Computed values

DFT-r2SCAN predicts that Y2CoGa (P21/m) has a G of 22.1 GPa, a Young's modulus of elasticity of 59.4 GPa, a Poisson ratio of 0.35, a volumetric mass density of 5.71 g/cm^3, a bulk modulus (K) of 64.0 GPa and an elastic anisotropy (universal index) of 1.9.
DFT-r2SCAN gives InS6ScY2 (#146) an average QTAIM charge of Y of 2.07 e, an average QTAIM charge of Sc of 1.90 e, an average QTAIM charge of In of 1.47 e and an average QTAIM charge of S of -1.25 e.
DFT-r2SCAN predicts that BiCuS3Sr (#11) has a bulk/shear modulus ratio of 1.96, a longitudinal speed of sound of 4.18 km s⁻¹, a speed of sound (transverse waves) of 2.30 km s⁻¹, an average sound speed v_avg of 2.56 km s⁻¹, a θD of 266 K and an amorphous limit of the lattice thermal conductivity of 0.59 W/m·K.
r2SCAN shifted to the HSE06 gap predicts that TiRuOsSi (F-43m) has an α at 589 nm (direct transitions only) of 5.2 per μm and an ideal PCE at 0.5 μm absorber thickness (direct transitions only) of 6.4 %.
DFT-r2SCAN predicts that AgBaGa (#198) has an average QTAIM charge of Ba of 1.21 e, an average QTAIM charge of Ag of -0.85 e and an average QTAIM charge of Ga of -0.36 e.
DFT-r2SCAN predicts that Ge2InNbO8 (#119) has an elastic constant C11 of 365 GPa, an elastic constant C12 of 94.1 GPa, an elastic constant C13 of 149 GPa, an elastic constant C33 of 445 GPa, an elastic constant C44 of 76.1 GPa and an elastic constant C66 of 41.7 GPa.
DFT-r2SCAN predicts that Al12La4Ni (#229) has a spectral reflectance R(λ) at 450 nm of 64 %, a spectral reflectance R(λ) at 550 nm of 60 %, a spectral reflectance R(λ) at 633 nm of 61 % and a spectral reflectance R(λ) at 650 nm of 61 %.
DFT-r2SCAN predicts that Ba2CeN6Ta2 (#139) has an elastic constant C11 of 261 GPa, an elastic constant C12 of 135 GPa, an elastic constant C13 of 73.9 GPa, an elastic constant C33 of 170 GPa, an elastic constant C44 of 45.1 GPa and an elastic constant C66 of 142 GPa.
r2SCAN shifted to the HSE06 gap gives AuC2N7Sr6 (#18) a calculated onset energy in excess of the band gap Eg of 0.61 eV, a threshold energy for direct absorption of 10 per micrometer of 2.58 eV, an α at 589 nm (direct transitions only) of 0.78 per μm and an ideal PCE at 0.5 μm absorber thickness (direct transitions only) of 15.1 %.
DFT-r2SCAN predicts that Al2Ir3Sr (#191) has a ratio of absorption cross-section to particle volume for a small sphere suspended in water at wavelengths of 400 to 700 nm of 25 μm²/μm³ and a ratio of absorption cross-section to particle volume for a small sphere suspended in water at wavelengths of 700 to 1350 nm of 3.3 μm²/μm³.
DFT-r2SCAN predicts that Ba2OP2Zn2 (#12) has a G of 36.5 GPa, a Young's modulus of elasticity of 91.4 GPa, a Poisson ratio of 0.25, a volumetric mass density of 5.33 g/cm^3, a bulk modulus (K) of 60.4 GPa and an elastic anisotropy (universal index) of 0.40.
r2SCAN+rVV10 gives Mg5SeTe4 (#156) an in-plane (ab) hole effective mass of 1.0 m_e.
DFT-r2SCAN predicts that Al2Pd9Zr (#123) has a NN Pd–Al separation of 2.69 angstrom, a closest Pd–Pd contact distance of 2.73 angstrom and a NN Zr–Pd separation of 2.79 angstrom.
r2SCAN+rVV10 gives C10H9BrO3 (P21) a hole effective mass along b of 4.2 m_e and a hole mass along the a-axis of 7.3 m_e.
r2SCAN+rVV10 gives MnTe5Zn4 (#82) a VB1–VB2 splitting in the spin channel of the VBM of 0.00 eV.
r2SCAN+rVV10 predicts that Ca2La4N2Sb3 (#139) has a ratio of absorption cross-section to particle volume for a small sphere suspended in water at wavelengths of 400 to 700 nm of 7.1 μm²/μm³ and a ratio of absorption cross-section to particle volume for a small sphere suspended in water at wavelengths of 700 to 1350 nm of 2.7 μm²/μm³.
DFT-r2SCAN gives Cl2Yb (#61) an electron effective mass along [001] of 0.34 m_e, an electron effective mass along a of 0.38 m_e and a me* along b of 0.39 m_e.
DFT-r2SCAN predicts that B2Mg2PdRh5 (#127) has an average QTAIM charge of Mg of 1.63 e, an average QTAIM charge of Rh of -0.61 e, an average QTAIM charge of Pd of -0.30 e and an average QTAIM charge of B of 0.06 e.
r2SCAN+rVV10 predicts that CLa6P2S3 (#12) has a n(La 5d) per atom summed over filled states of 1.9, a n(La 4f) per atom summed over filled states of 0.2, an EF-referenced center of mass of the occupied La 4f partial DOS of -2.34 eV, a n(C 2p) per atom summed over filled states of 3.2, an EF-referenced center of mass of the occupied C 2p partial DOS of -1.28 eV and a n(P 3p) per atom summed over filled states of 3.8.
r2SCAN+rVV10 predicts that RbSTl (#62) has a calculated smallest valence-to-conduction band separation at the same k-point of 2.04 eV and a calculated SOC-corrected band gap of 1.84 eV.
DFT-r2SCAN gives AgPdSb2Sr (#129) a DOS(EF) (with SOC) of 0.32 per eV per atom.
r2SCAN+rVV10 gives AgAlSiTe4 (I-4) an in-plane (ab) hole effective mass of 0.65 m_e and a c-axis hole mass mh,c of 0.69 m_e.
DFT-HSE06 predicts that C9H21ClF3N3Si (#161) has a calculated smallest valence-to-conduction band separation at the same k-point of 6.68 eV and a calculated SOC-corrected band gap of 6.65 eV.
DFT-r2SCAN gives C3Ga3Nb4Sc2 (#15) an atomic volume of 15.1 Å^3/atom.